| Crystal | Case | Functional | Remark | Result |
|---|---|---|---|---|
| excess chlorine atom in a-Ta₂N | in one cell, at the most stable site, with nearby atoms Ta 2.51, Ta 2.56, Ta 2.67, Ta 2.68, Ta 2.78, N 2.79 Å away | DFT (r2SCAN) | a most stable site has a host atom moved to another place, and a lower one may have been missed; a learned potential made the glass | lowest of the three Cl vibrational frequencies with host atoms fixed 191 cm⁻¹; median of the three chlorine vibration frequencies in the frozen-host approximation 240 cm⁻¹; ω_max of the three Cl vibrational modes in the frozen-host approximation 262 cm⁻¹ |
| Cl/RhAl(110) (Al–Rh-terminated surface) | 1.3 Cl/nm², most stable site | rev-vdW-DF2 | - | lowest of the three vibrational frequencies of Cl (host atoms fixed) 78 cm⁻¹; frequency ν of the second stiffest of the three localized Cl modes with the host held fixed 117 cm⁻¹; Cl vib. freq. (fixed host, max. of 3 modes) 218 cm⁻¹ |
| atomic Cl on the Pd(100) surface | 1.6 Cl atoms/nm², most stable site | rev-vdW-DF2 | - | lowest of the three vibrational frequencies of Cl (host atoms fixed) 108 cm⁻¹; frequency ν of the second stiffest of the three localized Cl modes with the host held fixed 111 cm⁻¹; Cl vib. freq. (fixed host, max. of 3 modes) 184 cm⁻¹ |